{"compound": "Al8SbAs7", "space_group": "F-43m", "system": "O on As's site, an ordered alloy, on the 24g site with 4 Al neighbours at a mean 2.47 Å", "method": "DD-RSH-CAM", "d_NN(O–Al) at q = +1 [Å]": 1.91, "oxygen displacement from the lattice site in the +1 charge state [Å]": 0.67, "d_NN(O–Al) at q = -1 [Å]": 1.73, "oxygen displacement from the lattice site in the -1 charge state [Å]": 1.04}